Calculated properties

compound & space group & theory & surface energy [J/m²] & work function [eV] \\
\hline
MgTa4N3 & R-3m & r2SCAN, for its lowest face & 1.91 & 3.61 \\